Calculated properties

| crystal | case | method | remark | (+2/+1) charge-transition level measured from the valence-band top of bixbyite In2O3 [eV] |
|---|---|---|---|---|
| Sn-for-In substitution with H introduced near the bixbyite In2O3(001)/amorphous Al2O3 heterointerface | 0.9 Å into the bixbyite In2O3 from interface 1 | r2SCAN | one site in one model; one charge is only metastable; the passivant doesn't stay bonded at the defect; its depth differs with its charge; the same calculation in HSE06 missed its lab check | 4.52 |